Computed values

| Crystal | Space group | System | Functional | Defect formation energy ΔHD,q (q = -1, EF = EV) [eV] | Defect formation energy ΔHD,q (q = -2, EF = EV) [eV] | Defect formation energy ΔHD,q (q = -3, EF = EV) [eV] | Defect formation energy ΔHD,q (q = -4, EF = EV) [eV] |
|---|---|---|---|---|---|---|---|
| half-Heusler TiCoSb | F-43m | Ti vacancy, in the growth that favours it most | r2SCAN with HSE06 band edges | 2.41 | 3.37 | 4.31 | 5.33 |